BaSr3Zn4Sn19 in R3m
functional: r2SCAN+rVV10
incompressibility: 46 GPa

ZrO(SeO3) in P21/m
functional: DFT-HSE06
calculated band gap: 5.18 eV

caesium aluminate in C2/c
functional: G₀W₀@r2SCAN (with r2SCAN's spin-orbit coupling added)
calculated Eg^dir (G0W0+SOC): 6.93 eV
calculated energy difference between the lowest direct and fundamental quasiparticle gaps (G₀W₀ including spin–orbit coupling): 0.03 eV

CaPdO3 in Cmcm
functional: DD-RSH-CAM with spin-orbit coupling
calculated band gap: 3.08 eV

Cs2Pb2O3 in I213
functional: DFT-r2SCAN
V/N: 27.1 A^3/atom

Zn2AlTaN4 in I-42m
functional: DFT-HSE06
calculated band gap: 3.86 eV

Hf3MoC4 in Cmmm
functional: DFT-r2SCAN
total magnetic moment per atom: 0.00 μB per atom

Ag3TaSe4 in P-43m
functional: DFT-HSE06
calculated smallest direct gap: 2.98 eV
theoretical density: 5.45 g/cc